crystal, space group, case, theory, remark, result
o'-phosphorus pentoxide, -, "Cu_i defect, under the most favorable growth conditions for the defect", r2SCAN+rVV10 with HSE06 band edges, further charges may be stable, defect formation energy at the valence band maximum (q = +3) -3.32 eV; defect formation energy at the valence band maximum (q = +2) -3.82 eV; defect formation energy at the valence band maximum (q = +1) -1.93 eV; defect formation energy at the valence band maximum (q = 0) 3.60 eV; defect formation energy at the valence band maximum (q = -1) 7.92 eV
Bi1 Ca4 N1 Te1, "Cmcm, orthorhombic", "(103) surface, Bi1 Ca4 N1 Te1-terminated, with Bi1 Ca4 N1 Te1 beneath", r2SCAN+rVV10, -, calculated surface gap 0.53 eV
Si2N2O, Cmc21, vacancy of O next to a vacancy of Si, HSE06 hybrid DFT, v_Si can rearrange into a lower defect, "pair binding energy (v_O× + v_Si× -> (v_O-v_Si)×, isolated defects minus complex) 3.09 eV; pair binding energy (v_O× + v_Si′ -> (v_O-v_Si)′, isolated defects minus complex) 3.65 eV"
Ca3BiO6, R-3, "(11-20) surface, ending in O over O", r2SCAN meta-GGA, -, work function 6.02 eV
F2 O1 Pt1, "Pca21, orthorhombic", N_O defect, DD-RSH-CAM, -, (+1/0) level relative to the valence band maximum 0.22 eV; (+1/0) level's depth below the conduction band minimum 3.39 eV
Ba1 Cu2 O3, "Cmmm, orthorhombic", "(111) surface, O-terminated, with Cu beneath, from the bulk band edges", r2SCAN meta-GGA, -, EA 3.30 eV
B1 scandium nitride, -, "(210) surface, ScN-terminated, with ScN beneath, from the bulk band edges", r2SCAN meta-GGA, -, EA 3.34 eV
Be2Ge2As3P, C2, P vacancy, r2SCAN with HSE06 band edges, further charges may be stable, (0/−1) level relative to the valence band maximum 0.69 eV; (0/−1) level's depth below the conduction band minimum 0.64 eV